zinc interstitial near the heterointerface of an amorphous HfO<sub>2</sub> film on amorphous InGaZn<sub>4</sub>O<sub>7</sub> (1.0 Å into the amorphous InGaZn4O7 from interface 2, bonded to 4 O at charge +2) was studied in HISS (remark: one site in one model; shallow levels aren't counted; includes a wider rearrangement of the stack; the defect moves or rebonds away from this site), where its lowest-formation-energy charge state across the whole amorphous InGaZn<sub>4</sub>O<sub>7</sub> band gap equals 2 e.